Calculated properties

free-standing (110) slab of tetragonal (P42/nmc) HfO₂ with 6 cation layers, indexing cell 3.6 Å × 3.6 Å × 5.2 Å, H₂O uptake of 3 per 26 Å² per side
functional: r²SCAN+rVV10
remark: not checked against measurements
σ_surf along the 5.04 Å cell vector (tension-positive convention): -0.90 N/m
in-plane surface stress normal to the 5.04 Å lattice vector (positive = tensile): 0.25 N/m
magnitude of the surface stress fxy (x along the 5.04 Å cell edge): 0.01 N/m